At the DFT (PBEsol) level, an isolated sheet of W3S4Se2 (+3% in-plane biaxial strain) shows a mean distance to the nearest neighbour of 2.444 Å, a height between the outermost atoms of 3.235 Å, a shortest distance from S to its first shell of neighbours of 2.408 Å and a longest distance from S to its first shell of neighbours of 2.429 Å. At the GLLB-SC level, ScGaO3 [R32] (at a pressure of 8 GPa) shows a computed band gap of 6.70 eV. At the MACE-MPA-0 (machine-learned potential) level, K3TaNb2O9 [Amm2] shows a lowest optical phonon at the zone centre (negative if imaginary) of -81.11 cm⁻¹. At the optB86b-vdW level, KCu3VS4 [P-43m] shows a density of states within about 0.2 eV of the Fermi level of 0.470 states/eV per atom, a spin polarisation near the Fermi level of 99.99 % and a largest spin moment on one atom of 0.928 μB.